{"formula": "Ti₅Fe₁₁O₂₄", "sg": "P1", "xc": "r²SCAN+U", "largest local moment [μ_B]": 3.92, "magnetisation μ0M [T]": 0.56, "energy gain of the FM state over the most stable alternative spin configuration [meV per magnetic atom]": -91}
{"formula": "Ba7ScTa16O48", "sg": "Cm", "xc": "B3LYP", "remark": "the magnetic order is undecided", "largest local moment [μ_B]": 0.16, "magnetisation μ0M [T]": 0.01}
{"formula": "AgFe(SeO3)2", "sg": "Pna21", "xc": "r²SCAN+U", "largest local moment [μ_B]": 4.01, "magnetisation μ0M [T]": 0.00, "energy gain of the FM state over the most stable alternative spin configuration [meV per magnetic atom]": -20}
{"formula": "Fe₃Ge₂", "sg": "R3̄m", "xc": "r2SCAN", "largest local moment [μ_B]": 2.46, "magnetisation μ0M [T]": 0.00, "absolute spin polarisation at the Fermi level [%]": 0.00, "energy gain of the FM state over the most stable alternative spin configuration [meV per magnetic atom]": -7, "experiment": "Fe1.5Ge (alloy, Ni2In type, P63/mmc): saturation moment per atom = 0.84 μB"}
{"formula": "InCo₂Zr₂", "sg": "P4/mbm", "xc": "r2SCAN", "largest local moment [μ_B]": 1.41, "magnetisation μ0M [T]": 0.00, "absolute spin polarisation at the Fermi level [%]": 0.00, "energy gain of the FM state over the most stable alternative spin configuration [meV per magnetic atom]": -30}
{"formula": "CaCu5-type Ni₅Yb", "xc": "r2SCAN", "remark": "the magnetic order is undecided", "largest local moment [μ_B]": 0.58, "magnetisation μ0M [T]": 0.41, "absolute spin polarisation at the Fermi level [%]": 79, "energy gain of the FM state over the most stable alternative spin configuration [meV per magnetic atom]": 2, "experiment": "saturation moment per atom = 0.6 μB (CaCu5 type, along c, saturation moment per rare earth ion, Ni non-magnetic)"}
{"formula": "Al₄Gd₃SmO₁₂", "sg": "Pm", "xc": "r2SCAN", "remark": "4f moments left out; the magnetic order is undecided", "largest local moment [μ_B]": 6.87, "magnetisation μ0M [T]": 0.39, "energy gain of the FM state over the most stable alternative spin configuration [meV per magnetic atom]": -2}
{"formula": "AlFeB", "sg": "Pmma", "xc": "r2SCAN", "largest local moment [μ_B]": 1.53, "magnetisation μ0M [T]": 0.26, "absolute spin polarisation at the Fermi level [%]": 21, "energy gain of the FM state over the most stable alternative spin configuration [meV per magnetic atom]": -17}